With r2SCAN, we obtain for the Be_Ga–Ga_As center in cubic gallium(III) arsenide (charge -1, C3v symmetry, local vibrational mode: the highest of 2, 2-fold degenerate) a mode frequency (harmonic) of 550 1/cm and a harmonic vibrational frequency (64-site supercell, single k-point) of 541 1/cm.

With PBEsol, we obtain for the band of the C-H stretch of CH3 bonded to C (the higher in wavenumber of 2 such; 2 modes per cell) at the reacting site after the step SiH3(NiPr2) → SiH3* + NiPr2* on pristine Mo(110) slab (cell area 1.1 nm²) (remark: such values missed their lab check in r2SCAN+rVV10; the product may have lower forms) a harmonic band position averaged over modes with intensities as weights of 2988 1/cm.

Calculations on a loss peak (mostly the O-H stretch of weakly hydrogen-bonded OH bonded to Si; the higher in wavenumber of 2 such) in the infrared difference spectrum (after less before, reacting groups only, field normal to the surface, 20 cm-1 line width) of the step O-H* + GaMe3 → O-GaMe2* + CH4 on hydroxylated α-cristobalite SiO2(101) (single silanols, 4.9 OH/nm²) (cell area 1.6 nm²) with r2SCAN+rVV10 (remark: such values missed their lab check in r2SCAN+rVV10; the product may have lower forms) yield a harmonic normal-mode frequency of 3773 1/cm.

With r2SCAN, we obtain for the O_As–H_i center in zincblende aluminum arsenide in F-43m (charge +2, Cs symmetry, local vibrational mode: the highest of 7, mainly a stretch of O-H) a mode frequency (harmonic) of 3493 1/cm, a harmonic vibrational frequency (64-site supercell, single k-point) of 3504 1/cm, a harmonic vibrational frequency of the deuterated defect (H → D) of 2542 1/cm and a ¹⁸O-labelled mode wavenumber in the harmonic approximation (label replacing the ¹⁶O of the defect) of 3482 1/cm.

Calculations on the C_As–Vac_B center in cubic boron arsenide (charge 0, C3v symmetry, local vibrational mode: the 3rd highest of 5, mostly of atoms other than the defect's C, 2-fold degenerate, in a phonon gap) with r2SCAN (remark: its lab check passed, but had no case like this; a nearby empty level may soften the modes too much; another spin is lower in r2SCAN) yield a mode frequency (harmonic) of 503 1/cm and a harmonic vibrational frequency (64-site supercell, single k-point) of 533 1/cm.

Calculations on a loss peak (mostly the O-H stretch of weakly hydrogen-bonded OH bonded to two Al) in the infrared difference spectrum (after less before, reacting groups only, field normal to the surface, 20 cm-1 line width) of the step O-MoCl4* + H2O → O-MoCl3(OH)* + HCl (earlier: MoCl5 binds at O-H and loses Cl as HCl) on hydroxylated α-Al2O3(0001) with a bridging OH density of 15.3 nm⁻² (cell area 1.4 nm²) with r2SCAN+rVV10 (remark: such values missed their lab check in r2SCAN+rVV10; the product may have lower forms) yield a harmonic normal-mode frequency of 3729 1/cm.

Calculations on the band of the bend of OH bonded to Ga and In (the 2nd highest in wavenumber of 4 such; one mode per cell) at the reacting site before the step O-H* + MoO2Cl2 → O-MoO2Cl* + HCl on a-InGaZnO4 terminated by OH at an areal density of 6.9 nm⁻² (cell area 1.2 nm²) with r2SCAN+rVV10 (remark: such values missed their lab check in r2SCAN+rVV10; one small patch, and a learned potential made the glass) yield a harmonic normal-mode frequency of 947 1/cm and a harmonic frequency ω of the deuterated analog (D for H) of 714 1/cm.

Calculations on the band of the Si-H stretch of SiH bonded to three Si (2 modes per cell) at the reacting site after the step Ga(CH3)3(g) → Ga(CH3)2* + CH3* (at two bonded surface atoms (bare Si and bare Si)) on otherwise H-passivated (110) surface of Si (cell area 1.3 nm²) with rev-vdW-DF2 (remark: the product may have lower forms) yield a harmonic band position averaged over modes with intensities as weights of 2048 1/cm.

With r2SCAN, we obtain for Mg on Si's site next to Ti on Si's site in 4H-SiC in P63mc (4H polytype, charge -1, C1 symmetry, local vibrational mode: the highest of 4, mostly of atoms other than the defect's Mg, in a phonon gap) (remark: its lab check passed, but had no case like this) a mode frequency (harmonic) of 705 1/cm.

Calculations on the band of the antisymmetric Al-N stretch of NH bonded to three Al (7 modes per cell) on AlN(10-10), with one F on each top Al and one H on each top N (0.9 nm² cell) with rev-vdW-DF2 yield a harmonic band position averaged over modes with intensities as weights of 643 1/cm.

With PBEsol, we obtain for the band of the La-O stretch of O bonded to Hf and three La (the higher in wavenumber of 2 such; one mode per cell) at the reacting site after the step O-H* + O-HfCl3* → (O)2HfCl2* + HCl (earlier: HfCl4 binds at O-H and loses Cl as HCl) on hydroxylated (0001) surface of hexagonal La2O3 with 10.0 OH groups per square nanometer (cell area 1.2 nm²) (remark: such values missed their lab check in r2SCAN+rVV10; one of several forms of this termination; the product may have lower forms; less sure, as it couples to atoms that were held) a harmonic normal-mode frequency of 431 1/cm.

With RPBE at r2SCAN's lattice, we obtain for the N_O–Si_Hf center in ferroelectric orthorhombic hafnium dioxide (charge +1, at a 3-fold site of O, C1 symmetry, local vibrational mode: the 3rd highest of 3) (remark: its lab check passed, but had no case like this; may lie within the host's longitudinal optical band) a mode frequency (harmonic) of 812 1/cm.

With PBEsol at r2SCAN's lattice, we obtain for the Mn_Ga–P_N center in wurtzite gallium(III) nitride in P6_3mc (charge +1, Cs but nearly C3v symmetry, local vibrational mode: the 3rd highest of 3, in a phonon gap) (remark: its lab check passed, but had no case like this) a mode frequency (harmonic) of 412 1/cm.

Calculations on the band of the antisymmetric C-H stretch of CH2 bonded to C and Zn (mixed with the antisymmetric C-H stretch of CH3 bonded to C; one mode per cell) at the reacting site after the step ZnEt2 → ZnEt* + Et* on pristine Rh(111) slab (cell area 1.0 nm²) with r2SCAN+rVV10 (remark: such values missed their lab check in r2SCAN+rVV10; the product may have lower forms) yield a harmonic normal-mode frequency of 3074 1/cm, a ν_anh (Morse estimate) of 2943 1/cm and a harmonic frequency ω of the deuterated analog (D for H) of 2276 1/cm.

Calculations on the band of the antisymmetric deformation of SiH3 bonded to Si (4 modes per cell) at the reacting site after the step Si2H6(g) → SiH3* + SiH3* (at the two atoms of one dimer (bare Si and bare Si)) on otherwise H-saturated 2×1 Si0.75Ge0.25(001) surface (cell area 2.4 nm²) with r2SCAN+rVV10 (remark: the product may have lower forms) yield a harmonic band position averaged over modes with intensities as weights of 936 1/cm and a harmonic frequency ω of the deuterated analog (D for H) of 670 1/cm.

Calculations on the band of the bend of OH bonded to two Ir (2 modes per cell) at the reacting site after the step H2O → OH* + H* (H2O dissociates at a bond to H) on pristine Ir(111) slab (cell area 1.0 nm²) with PBEsol (remark: such values missed their lab check in r2SCAN+rVV10; the product may have lower forms) yield a harmonic band position averaged over modes with intensities as weights of 756 1/cm.